crystal & space group & method & remark & formation energy from the elements [eV/atom] \\
\hline
Ba$_3$In$_2$O$_6$ & I4/mmm & DFT-PBE & doubtful: it includes the strain energy of another functional's geometry & -2.16 \\